First-principles data

According to r2SCAN+U, Ba2YCr3O8 (P4/mmm) has a N(E_F) of 0.12 per eV per atom.